DFT results

According to r2SCAN meta-GGA, α-Ga2O3 (R-3c) with Ti on 1.56% of the Ga sites (6.5×10²⁰ cm⁻³) (periodic array of neutral dopants, at the undoped r2SCAN lattice, site symmetry 1, no spin-orbit coupling) (remark: not checked against measurements; another form is close in energy, and other methods may prefer it; dopant states pin the Fermi level, so the carrier count is an estimate) has a mean energy of the third-lowest majority-spin Ti d level in the conduction band above the valence band edge of 6.52 eV, a bottom of the third-lowest majority-spin Ti d level in the conduction band (above the valence band edge) of 6.49 eV, a top of the third-lowest majority-spin Ti d level in the conduction band (above the valence band edge) of 6.56 eV, a filling of the third-lowest conduction-band Ti d level (majority spin) of 0.0 % and a share on Ti of the third-lowest majority-spin Ti d level in the conduction band of 36 %.
At the r2SCAN meta-GGA level, GaN (P63mc) with Ti on 2.78% of the Ga sites (1.2×10²¹ cm⁻³) (periodic array of neutral dopants, at the undoped r2SCAN lattice, site symmetry m, no spin-orbit coupling) (remark: not checked against measurements; another form is close in energy, and other methods may prefer it; dopant states pin the Fermi level, so the carrier count is an estimate) shows a mean energy of the third-lowest majority-spin Ti d level in the conduction band above the valence band edge of 4.37 eV, a bottom of the third-lowest majority-spin Ti d level in the conduction band (above the valence band edge) of 3.86 eV, a top of the third-lowest majority-spin Ti d level in the conduction band (above the valence band edge) of 4.82 eV, a filling of the third-lowest conduction-band Ti d level (majority spin) of 0.0 % and a share on Ti of the third-lowest majority-spin Ti d level in the conduction band of 51 %.